Computed values

formula & space group & system & theory & remark & result \\
\hline
In$_{2}$SnSe$_{4}$ & R$\bar{3}$m & - & r2SCAN+rVV10 & - & D$_{calc}$ 6.084 g cm⁻³; mean nearest-neighbour distance 2.782 Å; lattice constant a 4.028 Å; unit cell dimension c 38.71 Å; In-site bond length averaged over the 6 nearest neighbours 2.813 Å \\
Mg$_{6}$S$_{5}$Te & Cm & - & GW (G0W0@PBE) & - & computed band gap 3.3 eV \\
AuCsTeSe$_{2}$ & C2/c & - & r²SCAN & - & lattice constant a 6.871 Å; unit cell dimension b 13.52 Å; unit cell dimension c 7.928 Å; D$_{calc}$ 5.777 g cm⁻³; mean nearest-neighbour distance 2.695 Å; β angle of the conventional unit cell 106.2 ° \\
Ni$_{2}$CaB$_{2}$ & C2/c & - & PBEsol & - & Debye temperature from elastic constants 544.6 K \\
Sc$_{2}$Te & P4/nmm & - & HSE03 & doubtful: it relaxed to a cell whose proportions differ from the given one's by over 8%; without LO-TO splitting & highest-frequency Γ mode without LO–TO splitting 224 cm⁻¹ \\
Au$_{2}$NbCd & P4/mmm & - & HSE06 & - & second-order elastic constant C$_{13}$ 118.5 GPa; second-order elastic constant C$_{33}$ 167.3 GPa; second-order elastic constant C$_{44}$ 61.84 GPa; Voigt-Reuss-Hill Poisson ratio ν$_{VRH}$ 0.366; polycrystalline longitudinal elastic wave velocity v$_{l}$ 3.692 km s⁻¹; polycrystalline shear wave velocity 1.698 km s⁻¹ \\
Au$_{2}$Ag$_{2}$Nb & Cm & - & PET-OMat-S (machine-learned potential) & - & bulk elastic modulus 129 GPa \\
Al$_{4}$CaSrO$_{8}$ & F$\bar{4}$3m & - & HSE06 & - & computed band gap 5.3 eV \\
Pd5ZnP & P4/mmm & - & r2SCAN+D3(BJ)-ATM & - & volume 15 A^3/atom \\
InAuNi & Imma & +2% uniaxial deformation along [010] & HSE06 & - & computed band gap 0.0 eV \\
MoWTe$_{3}$Se & Cm & - & r2SCAN+rVV10 & - & D$_{calc}$ 8.402 g cm⁻³; mean nearest-neighbour distance 2.662 Å; average distance from Te to its 3 nearest neighbors 2.715 Å \\
CsNa2Sb & Fm-3m & - & PET-OMat-S (machine-learned potential) & - & lowest zone-center optical phonon frequency (negative if imaginary) 56.75 cm⁻¹ \\